- V at the Cu(111)/TaN(0001) coincidence interface with N-terminated WC-type TaN, most stable site, one solute atom per 0.66 nm², matched at 4:3 surface cells, rotated by 30°, TaN strained by -0.6% and -0.6%: r²SCAN (remark: an idealized interface, with no sites tried inside the TaN; the two sides sheared, so it depends on the coverage) shortest V-N distance from the solute 1.85 Å, shortest V-Cu distance from the solute 2.53 Å, Bader charge of the V solute 1.52 e, Hirshfeld magnetic moment of the V solute 0.00 μB, Voronoi volume of the V solute 10.5 Å³